First-principles data

[HISS] a Ga dangling bond (backed by three N) with added F near the interface of Si3N4 on the polar faces of GaN, 0.6 Å into the GaN from interface 1, the Ga face, (0001), of GaN against Si3N4 (remark: one site in one model; a metastable level in HSE06; the glass itself may hold the carrier; a lower structure may be missing; the passivant also bonds to other atoms; the carrier is trapped on other atoms nearby; the same calculation in HSE06 missed its lab check): Fermi level position above the GaN VBM where the stable charge state changes between +1 and 0 = 0.93 eV